First-principles data

r²SCAN+rVV10 predicts that a full inhibitor layer of (dimethylamino)dimethyl(3,3,3-trifluoropropyl)silane (bound by SiMe2(C2H4CF3)(NMe2) → SiC7H15NF3* + ½ H2) on bare Ru(0001) (1.57 nm² cell, 1.9 molecules per nm²) has a mean surface-adsorbate C-Ru bond length of 2.29 Å, a mean surface-adsorbate N-Ru bond length of 2.36 Å, a mean net Bader charge of the largest adsorbed fragment per molecule of -0.39 e and a change in the cell's dipole moment from the uninhibited surface (positive if its positive end points outward) of 1.28 e Å.